Calculated properties

| Crystal | System | Theory | Remark | ¹⁷O quadrupolar coupling constant C_Q [MHz] |
|---|---|---|---|---|
| InGaZnO$_4$ (amorphous) | O atom (bonded to 1 In, 1 Ga and 1 Zn; to 2 In and 1 Zn without the defect; 1.52 Å from the defect) at interstitial H (charge -1; as a hydroxyl; nearest metals Zn at 2.4 Å, Ga at 2.5 Å, Ga at 2.5 Å, In at 2.7 Å and Zn at 3.2 Å) | HSE06 on r2SCAN geometries | such values missed their lab check; a learned potential made the glass; metals trap two of the electrons, and in HSE06 such forms are almost never as stable as charge +1; includes a lasting rearrangement of the glass | 4.03 |